First-principles data

Q: What does r2SCAN and r2SCAN+rVV10 give for Sn₂Zn₂SbP₃ (space group C2)?
A: The highest polar longitudinal optical phonon frequency is 347 cm-1.

Q: What does r2SCAN and r2SCAN+rVV10 give for HfZrS6 (space group Pm)?
A: The highest polar longitudinal optical phonon frequency is 537 cm-1.

Q: What does DFT-r2SCAN give for AlGa₃N₄ (space group P4̄3m)?
A: The highest polar longitudinal optical phonon frequency is 792 cm-1.

Task: estimate the r2SCAN and r2SCAN+rVV10 result for K₂CaZr(C₂O₄)₄·8H₂O (space group I4̄).
Answer: highest polar longitudinal optical phonon frequency 3665 cm-1